Simulation summary

a freestanding HfO<sub>2</sub> thin film with (111) surfaces and 5 cation layers derived from the cubic P-43m structure (with 2 adsorbed H<sub>2</sub>O per face in a 44 Å² surface unit cell) was studied in r²SCAN+rVV10 (remark: not checked against measurements; the film left that phase as it relaxed, and what it became depends on the search; sensitive to the arrangement of H), where its average bond length of OH bonded to 2 cations on the surface with the higher vacuum level equals 2.12 Å and its average Bader charge q(OH) at sites with 2 nearest-neighbour cations on the face of higher vacuum level equals -0.68 e.

Within r²SCAN+rVV10, a free-standing (101) film of 8 cation layers cut from polar orthorhombic (Pca21) ZrO2 (polar axis c, with 1 NH3 taken up on each face per 37 Å² cell) (remark: not checked against measurements; it may have no barrier to the lower form; only metastable) is found to have an average M–(μ_2-OH) bond length at the P− surface of 2.22 Å and a mean Bader charge of μ_2-OH on the face at the negative end of the polarization of -0.70 e.